DFT results

Formula & Space group & System & Method & Remark & Result \\
\hline
ZnTe & F-43m & S on Te's site, with the pure elements as reservoirs & rev-vdW-DF2 with HSE06 band edges & not checked against measurements & defect formation energy with E_F halfway between the VBM and CBM -0.65 eV; q minimizing the formation energy E_f(q) at E_F = E_g/2 above the VBM 0.00 e \\
In₂O₃ in the amorphous state & - & O atom (bonded to 4 In at 2.11 to 2.40 Å), defect-free, quenched sample 4 & LAK on r2SCAN geometries & such values missed their lab check; a learned potential made the glass & ¹⁷O quadrupole coupling C_Q (eQV_zz/h) -1.92 MHz \\
gas-phase oxidative addition Ir(acac)(cod) + HCl → IrH(acac)(cod)Cl & - & acac: acetylacetonate, cod: 1,5-cyclooctadiene & PW6B95-D3(BJ)//ωB97X-D3(BJ) & the same calculation in ωB97M-V missed its lab check on transition metals' reaction enthalpies & enthalpy change of the reaction at 298 K -50.3 kJ mol⁻¹ \\
InGaZnO₄ quenched into the amorphous state at 3 K ps⁻¹ & - & interstitial H (charge 0; as H on metal; nearest metals Zn at 1.7 Å, Ga at 2.2 Å, Ga at 2.7 Å, In at 2.9 Å and Zn at 3.2 Å) & LAK on r2SCAN geometries & not checked against measurements; a learned potential made the glass; this form is never the stable one in HSE06 & square root of the second central moment of the full EPR spectrum due to In, Ga and H hyperfine interactions 15.8 mT; standard deviation σ of the entire In, Ga and H hyperfine pattern in ESR after removing the nucleus with the largest contribution 6.5 mT; fractional spin participation ratio in a supercell of approximately 170 atoms 0.035 \\
product complex for the gas-phase silylation reaction SiH₃N(CH₃)₂ + SiHCl₃ → SiH₃SiCl₃ + HN(CH₃)₂ & - & singlet & PW6B95-D3(BJ)//ωB97X-D3(BJ) & not checked against measurements & ΔH(298 K) relative to separated reactants 10.5 kJ mol⁻¹ \\
MoSi₂ & I4/mmm, No. 139 & self-supporting film (orientation (110), thickness 0.23 nm), 1 atomic layer & PBEsol on rescaled r2SCAN geometries & not checked against measurements & energy ΔE above the bulk crystalline phase (T = 0 K) 1.880 eV atom⁻¹; energy relative to bulk, normalised to the nominal surface area (T = 0 K) 2.56 J m-2 \\
the reaction Ru(CH3)(CO)2* → Ru(CO)2* + CH3* on Ru(0001) & - & - & r2SCAN+rVV10//rev-vdW-DF2 & the same calculation in rev-vdW-DF2 missed its lab check; no saddle, as the path falls straight to the products & ΔE_max of the proposed path vs. adsorbed reactant 0.65 eV \\
product complex of the gas-phase protolysis Mo(CH2CHCH2)Cp(CO)2 + N2H4 → Mo(CH2CHCH2)(NH2NH)(CO)2 + CpH & - & singlet & PBE0-D3(BJ)//ωB97X-D3(BJ) & not checked against measurements & ΔH(298 K) relative to separated reactants 97.1 kJ mol⁻¹ \\
interstitially incorporated W in amorphous W₂N & - & relaxed from the largest voids, mean over sites & PBEsol on r2SCAN geometries & the same calculation in r2SCAN missed its lab check; a learned potential made the glass; the glass settled further at some sites; single hops understate the barrier to diffusion & migration barrier of the lowest-energy single hop, relative to its starting site 1.58 eV; solution energy at the saddle point of the lowest-barrier hop, relative to bulk W 1.86 eV \\
amorphous Ga-Zn oxide (Ga:Zn = 5:1) & - & O atom (bonded to 2 Ga and 1 Zn; 3.57 Å from the defect) at an O vacancy holding two H (charge 0; as two H on metals; the missing O was bonded to 2 Ga and 2 Zn; nearest metals Zn at 1.8 Å, Ga at 2.0 Å, Ga at 2.1 Å, Zn at 2.3 Å and Ga at 3.3 Å) & HSE06 on r2SCAN geometries & such values missed their lab check; a learned potential made the glass & ¹⁷O quadrupole coupling C_Q (eQV_zz/h) 5.31 MHz \\
low-density non-crystalline SiO₂ & - & one NH3 molecule, at one cell's bottleneck, centred 2.79 Å from the nearest atom of the undisturbed glass, closest contact H to O 2.28 Å & transition-state theory on r2SCAN+rVV10 & not checked against measurements; the glass is a bond-switching model; may hold only below about 10^2 Pa; what the saddle joins is unconfirmed; the top is approximate, as no saddle converged; uncertain by an order of magnitude or more; a real film may be far more permeable & log10 of that cell's dilute-gas permeability in mol/(m s Pa) at 25 °C -11.9 \\
clean Mo(110) slab & - & etch step CH3Cl(g) → CH3 (on 3 Mo) + Cl (on 3 Mo) (CH3Cl breaking its C-Cl bond), 1.12 nm² cell & r2SCAN+rVV10 & - & zero-point energy correction to the pre-reaction adsorption energy 0.02 eV; ZPE(product) − ZPE(separated reactants) -0.08 eV \\
polar orthorhombic (Pca21) HfO2 with Y on 6.25% of the cation sites, Si on 3.12% of the cation sites and compensating vacancies on 1.56% of the O sites & - & stress-free, one quasi-random Hf29Y2SiO63 cell, uniform polarization reversal with oxygen crossing the cation planes, through Pbcm & DFT (PBEsol) & not checked against measurements & polarization switching barrier 147.5 meV per formula unit; ΔE between final and initial polarization states, E_final − E_initial, with dopants kept on their original sites 9.2 meV per formula unit; P_s along c (ΔP/2) 70.4 μC cm⁻² \\
electron-impact cracking of AlCl₃(PH₃) gas to AlCl₂(PH₃)⁺ + Cl + 2e⁻ & - & - & PBE0-D3(BJ)//ωB97X-D3(BJ) & not checked against measurements & 0 K thermochemical threshold energy 11.42 eV \\
wurtzite Al0.75Sc0.25N with Hf on 12.5% of the cation sites and compensating vacancies on 4.17% of the cation sites & - & stress-free, one quasi-random Al28Sc12Hf6N48 cell, single domain & r2SCAN+rVV10 & this method missed its lab check & piezo coefficient d33 28.3 pm/V; piezo coefficient d31 -9.4 pm/V; piezo coefficient d15 -1.4 pm/V; effective piezoelectric coefficient d33,f of a clamped film along c 15.98 pm/V \\
polar orthorhombic (Pca21) Hf0.5Zr0.5O2 with Sb on 6.25% of the cation sites and compensating vacancies on 1.56% of the O sites & - & stress-free, one quasi-random Hf15Zr15Sb2O63 cell & hybrid DFT (HSE06) & not checked against measurements & calculated E_g (counting any defect levels) 3.39 eV \\
HCO adsorbed on Al-terminated θ-CuAl2(001) & - & - & rev-vdW-DF2 & - & minimum adsorbate–surface C–Al distance 2.04 Å; minimum adsorbate–surface O–Al distance 1.77 Å; C–H bond length in the adsorbate 1.10 Å; C–O bond length in the adsorbate 1.41 Å \\
Bi₂CoHf₆ & P6̄2m, No. 189 & r2SCAN structure & r2SCAN+SOC + Boltzmann transport with a constant relaxation time & the same calculation in r2SCAN missed its lab check on Hall coefficients for a constant mean free path; so anisotropic that a polycrystal's value can lie far from the mean & 295 K ordinary Hall coeff. (low field, B along a, − for electrons, + for holes) -2.10 ×10⁻¹⁰ m³/C; 295 K low-field ordinary Hall coefficient (B along c, electrons negative, holes positive) 39.4 ×10⁻¹⁰ m³/C; directionally averaged low-field Hall coefficient R_0 at T = 295 K 11.7 ×10⁻¹⁰ m³/C \\
Si dangling bond (backed by two O and one Ge) with added F near the interface of SiO2 on Ge(001) & - & 1.1 Å into the amorphous SiO2 from interface 2 & DFT (r2SCAN) & one site in one model; shallow levels aren't counted; a lower structure may be missing & stable defect charge state q from VBM to CBM of Ge 0.00 e \\
rock-salt MgO & - & Pb_Mg center, neutral, 1e20 defects/cm³ & HSE06 (partly with r2SCAN force constants) + T-matrix and Boltzmann transport & the same calculation in r2SCAN missed its lab check & relative lowering of the 300 K lattice thermal conductivity 38 %; defect contribution to the thermal resistivity at 300 K 11 m K/kW \\
diamond cubic Si & Fd3̄m, No. 227 & nearest-neighbor S_Si–Oᵢ pair, charge +1, spin 1/2, about C1 symmetry, nucleus: Si with 4 Si at 2.35 to 2.36 Å, 3.65 Å from the atom with the most spin & r2SCAN on HSE06 geometries & - & site spin magnetisation (Voronoi-cell integration) 0.026 electrons \\
free-standing (101) slab of polar orthorhombic (Pca21) HfO₂ with 8 cation layers & - & polar axis c, with 2 × (F⁻ added on the positive face and O replaced by F on the negative face) per 36 Å² cell & PBEsol on r2SCAN+rVV10 geometries & not checked against measurements; it may have no barrier to the lower form; only metastable & vacuum level of the positively polarized surface relative to the negatively polarized surface 0.36 eV \\
Ru substituting for Ni at the Σ5 (310)[001] symmetric tilt grain boundary in NiAl with the CsCl structure & - & one solute atom per 0.78 nm² & DFT (r2SCAN) & not checked against measurements; the host has moments that may be an artifact & solute-induced change in the work of separation per solute atom in the Rice-Wang model, lowest-energy site on either fracture surface (negative = embrittling) 0.15 eV; change in ideal work of separation per area, solute in its most stable free-surface site on either side 0.03 J m-2; solute segregation energy to the free surface of NiAl, substitutional bulk reference, most favourable site on either fracture surface (negative favours segregation) -0.25 eV \\
gas-phase dissociative electron attachment e⁻ + dmbd → CH3C(CH2)C(CH2)2 + H⁻ & - & parent molecule: 2,3-dimethyl-1,3-butadiene & PBE0-D3(BJ)//ωB97X-D3(BJ) & not checked against measurements & 0 K thermochemical threshold energy 3.10 eV \\
gaseous (benzene)(1,3-cyclohexadiene)ruthenium (Ru(C6H6)(chd)) & - & C atom (bonded to H, 2 C and Ru; C-C 1.43 to 1.52 Å, C-Ru 2.16 Å; one of 2 alike), isolated molecule & RPBE ΔSCF on r2SCAN+rVV10 geometries & its lab check passed, but lacked some of these elements & C 1s binding energy (referenced to the vacuum level, calibrated to one measured line) 289.14 eV; C 1s chemical shift referenced to the carbon atom bonded to 4 H in the free CH₄ molecule -1.70 eV \\
amorphous In-Ga-Zn oxide (In:Ga:Zn = 3:1:2) & - & 11 non-hydroxyl O atoms (those within 4 Å of the defect) at interstitial H (charge -1; as a hydroxyl; nearest metals Ga at 2.4 Å, In at 2.6 Å, Zn at 2.7 Å, In at 2.7 Å and In at 2.9 Å) & DFT (r2SCAN) & not checked against measurements; a learned potential made the glass; metals trap two of the electrons, and in HSE06 such forms are almost never as stable as charge +1; includes a lasting rearrangement of the glass; without the cell's charged background, about 0.2 eV higher per unit of positive charge & average O 1s XPS binding-energy shift (initial-state approximation, referenced to the same atoms without the defect) 0.03 eV \\
gas-phase dissociation CMe → C + CH3 & - & - & CCSD(T)//ωB97X-D3(BJ) & not checked against measurements & bond dissociation energy (BDE) at 0 K 3.62 eV \\
InSb & F4̄3m, No. 216 & substitutional Si on the In site at the (111) intrinsic stacking fault, charge +1, relative to its site in the bulk on the polar fault's lower-energy side & r2SCAN (VASP) & not checked against measurements; the reference site may not be converged; uncertain by about 0.005 eV from the potential step across the fault & site energy at 0.5 Å from the fault center toward the cation face (hexagonal stacking) 0.010 eV; relative defect energy ΔE at a hexagonal (h) site 3.3 Å from the fault mid-plane towards the anion-polar face 0.030 eV; site energy ΔE in a cubic stacking environment, 4.3 Å from the centre of the planar defect towards the cation-terminated face 0.000 eV; segregation energy E_seg (negative if favorable) in locally cubic stacking, 7.1 Å from the fault center on the anion-face side 0.017 eV \\
freestanding Hf₀.₅Zr₀.₅O₂ membrane with (1̄11) faces and 5 cation layers, derived from the monoclinic P21/c polymorph & - & Hf and Zr in alternate planes, at -1.5% biaxial strain, bare & r2SCAN+rVV10 & not checked against measurements; the k-mesh can miss a band edge & surface ionization potential on the side where the vacuum level lies higher 6.96 eV; ionisation potential referenced to the lower of the two faces' vacuum levels 6.92 eV; electron affinity referenced to the higher of the slab's two vacuum levels 2.95 eV; depth of the conduction band minimum below the lower of the two surface vacuum levels 2.92 eV; calculated E_g (counting any surface states) 4.00 eV \\
gaseous BH3(PH3) & - & name: trihydrido(phosphine)boron & B2GP-PLYP-D3(BJ)//ωB97X-D3(BJ) & not checked against measurements; the ion is at best metastable; a dipole-bound anion wouldn't show in this basis & adiabatic electron affinity (optimised anion fragmented but still loosely held together) -0.30 eV \\
amorphous TiO2 with 4.1 OH per nm² & - & reaction O-H* + MoO2Cl2 → O-MoO2Cl* + HCl at a full inhibitor layer of aniline (bound by aniline + OH* → C6H6N* + H2O; 2.7 per nm²), less one molecule per cell,, 1.46 nm² cell & optB88-vdW//r2SCAN+rVV10 & not checked against measurements; one patch of a glass that a learned potential made & TS energy relative to separated reactants -0.52 eV; activation barrier relative to the adsorbed state 0.93 eV; shift of the transition-state energy by the inhibitor, inhibited less uninhibited surface, each at its best site 0.25 eV; reaction energy to the adsorbed products, relative to the separated reactants -1.10 eV; reaction energy including product desorption, relative to the separated reactants -0.59 eV \\
SiClI₃* dissociation to SiClI₂* + I* over Si-terminated TiSi(210) (lattice constants b < c < a) & - & - & harmonic transition-state theory on rev-vdW-DF2 & this method missed its lab check on barriers; it probably has a faster way to split & 300 °C reverse rate constant per site at unit coverages, log10(k/s⁻¹) 4.0; log10 of the reactive sticking coefficient at 300 °C 0.0 \\